DFT results

Crystal  Space group  Case  Theory  Remark  200 K lattice thermal conductivity [W/m-K]  400 K lattice thermal conductivity [W/m-K]  600 K lattice thermal conductivity [W/m-K]
zinc-blende Ge0.5Si0.5  F-43m  boron atom occupying a germanium lattice site, ordered model, charge -1, no free-carrier scattering, 1e20 defects/cm³  HSE06 (partly with r2SCAN force constants) + T-matrix and Boltzmann transport  the same calculation in r2SCAN missed its lab check on dopants that give free carriers; the real, disordered material conducts heat much less well  113  62.5  44.6
cubic boron arsenide  F-43m  selenium atom occupying an arsenic lattice site, charge +1, no free-carrier scattering, 1e20 defects/cm³  PBEsol (partly with r2SCAN force constants) + T-matrix and Boltzmann transport  the same calculation in r2SCAN missed its lab check on dopants that give free carriers  1050  557  327
MgO  Fm-3m  Ga on Mg's site, charge +1, no free-carrier scattering, 1e20 defects/cm³  HSE06 (partly with r2SCAN force constants) + T-matrix and Boltzmann transport  the same calculation in r2SCAN missed its lab check on dopants that give free carriers; the defect's scattering is probably a little low  67.0  33.9  22.0
4H-silicon carbide  -  molybdenum interstitial, 4H polytype, neutral, 1e20 defects/cm³, averaged over directions  PBEsol (partly with r2SCAN force constants) + T-matrix and Boltzmann transport  the same calculation in r2SCAN missed its lab check; from a small supercell, whose images affect the defect strongly; the force constants are rough  222  107  76.3
GaAs (gallium arsenide)  -  fluorine atom occupying an arsenic lattice site, charge +2, F relaxed off the site, no free-carrier scattering, 1e20 defects/cm³  HSE06 (partly with r2SCAN force constants) + T-matrix and Boltzmann transport  the same calculation in r2SCAN missed its lab check on dopants that give free carriers; the defect's scattering is probably a little low  24.6  15.5  11.6
zinc-blende aluminum phosphide  -  fluorine atom occupying a phosphorus lattice site, charge +2, F relaxed off the site, no free-carrier scattering, 1e20 defects/cm³  HSE06 (partly with r2SCAN force constants) + T-matrix and Boltzmann transport  the same calculation in r2SCAN missed its lab check on dopants that give free carriers; the defect's scattering is probably a little low  56.4  33.0  24.4
tetragonal rutile tin dioxide  -  platinum atom occupying a tin lattice site, neutral, 1e20 defects/cm³, averaged over directions  r2SCAN + T-matrix and Boltzmann transport  this method missed its lab check  66.0  30.3  19.6
Si (silicon)  -  substitutional ruthenium atom, neutral, 1e20 defects/cm³  HSE06 (partly with r2SCAN force constants) + T-matrix and Boltzmann transport  the same calculation in r2SCAN missed its lab check; from a small supercell, whose images affect the defect strongly  119  65.3  46.2
alpha-Al2O3  R-3c  Nb on Al's site, charge +2, no free-carrier scattering, 1e20 defects/cm³, averaged over directions  PBEsol (partly with r2SCAN force constants) + T-matrix and Boltzmann transport  the same calculation in r2SCAN missed its lab check on dopants that give free carriers; the defect's scattering is probably a little low; may not be converged in the phonon mesh  41.9  19.7  13.5
InAs (indium arsenide)  -  yttrium atom occupying an indium lattice site, neutral, 1e20 defects/cm³  PBEsol (partly with r2SCAN force constants) + T-matrix and Boltzmann transport  the same calculation in r2SCAN missed its lab check; the host's gap nearly or wholly closes in this functional  15.9  8.71  5.90
beta-gallium(III) oxide  -  gallium vacancies, octahedral Ga site, charge -3, no free-carrier scattering, 1e20 defects/cm³, averaged over directions  HSE06 (partly with r2SCAN force constants) + T-matrix and Boltzmann transport  the same calculation in r2SCAN missed its lab check on dopants that give free carriers; the defect's scattering is probably a little low; a lower structure may have been missed; this charge state may not be the stable one  18.2  9.53  6.63
AlN (aluminum nitride)  -  aluminum vacancies, charge -3, no free-carrier scattering, 1e20 defects/cm³, averaged over directions  PBEsol (partly with r2SCAN force constants) + T-matrix and Boltzmann transport  the same calculation in r2SCAN missed its lab check on dopants that give free carriers; the defect's scattering is probably a little low; a lower structure may have been missed; this charge state may not be the stable one; rough, as a distortion around the defect is nearly unstable  168  96.9  70.7
β-silicon nitride  P63/m  calcium atom occupying a silicon lattice site, charge -2, no free-carrier scattering, 1e20 defects/cm³, averaged over directions  r2SCAN + T-matrix and Boltzmann transport  this method missed its lab check on dopants that give free carriers; the defect's scattering is probably a little low; this method makes the pure crystal's conductivity far too high  70.2  46.4  36.0
wurtzite ZnO  P63mc  La on Zn's site, charge +1, no free-carrier scattering, 1e20 defects/cm³, averaged over directions  r2SCAN + T-matrix and Boltzmann transport  this method missed its lab check on dopants that give free carriers; the defect's scattering is probably a little low  35.9  20.2  13.8
zinc-blende boron phosphide  -  molybdenum atom occupying a boron lattice site, charge +1, 2 unpaired electrons, no free-carrier scattering, 1e20 defects/cm³  PBEsol (partly with r2SCAN force constants) + T-matrix and Boltzmann transport  the same calculation in r2SCAN missed its lab check on dopants that give free carriers; leaves out scattering by the defect's spin or reorientation; from a small supercell, whose images affect the defect strongly  179  101  76.9
InP (indium phosphide)  -  phosphorus vacancies, charge +1, no free-carrier scattering, 1e20 defects/cm³  r2SCAN + T-matrix and Boltzmann transport  this method missed its lab check on dopants that give free carriers; the defect's scattering is probably a little low; a lower structure may have been missed; this charge state may not be the stable one  18.2  11.5  8.58
diamond (carbon)  -  substitutional scandium atom, charge +1, no free-carrier scattering, 1e20 defects/cm³  r2SCAN + T-matrix and Boltzmann transport  this method missed its lab check on dopants that give free carriers; rough, as its electronic state depends on the k-points  778  406  358
ZnInGaO4 (indium gallium zinc oxide)  R3m  niobium atom occupying a zinc lattice site, ordered model, charge +3, no free-carrier scattering, 1e20 defects/cm³, averaged over directions  PBEsol (partly with r2SCAN force constants) + T-matrix and Boltzmann transport  the same calculation in r2SCAN missed its lab check on dopants that give free carriers; the defect's scattering is probably a little low; the real, disordered material conducts heat much less well  26.2  12.7  8.45
monoclinic HfO2  P21/c  Sn on Hf's site, neutral, 1e20 defects/cm³, averaged over directions  r2SCAN + T-matrix and Boltzmann transport  this method missed its lab check; the host's anharmonic force constants fit less well than usual  19.6  9.13  6.16
c-indium(III) oxide  -  aluminum atom occupying an indium lattice site, S6-symmetric In site, neutral, 1e20 defects/cm³  HSE06 (partly with r2SCAN force constants) + T-matrix and Boltzmann transport  the same calculation in r2SCAN missed its lab check  20.1  8.90  6.03